First-principles data

orthorhombic Zn6Pd3TiZr2 (Imm2)
functional: r²SCAN
electronic density of states near the Fermi level (within about 0.4 eV): 0.426 states/eV per atom
ω_max(Γ) of the simulation cell: 266.3 cm-1
alloy formation enthalpy from the F-43m parent compounds TiPdZn2 and ZrPdZn2: -0.808 meV per atom

monoclinic Pt2PdZrSc2 (C2/c), biaxial ε∥ = -1%, (001) plane
functional: MS-PBEl
electronic density of states near the Fermi level (within about 0.4 eV): 0.499 states/eV per atom

monoclinic La6Sb2Se3S (C2)
functional: GGA-PBEsol
electronic density of states near the Fermi level (within about 0.4 eV): 0.524 states/eV per atom
Hill shear modulus: 35.75 GPa
polycrystalline Young's modulus (Hill): 91.66 GPa
Hill-averaged Poisson ratio: 0.282
vL (polycrystal): 4.276 km/s
transverse elastic wave velocity in the polycrystal: 2.356 km/s

monoclinic NbLuSe4 (C2/c)
functional: optB88-vdW
electronic density of states near the Fermi level (within about 0.4 eV): 0.134 states/eV per atom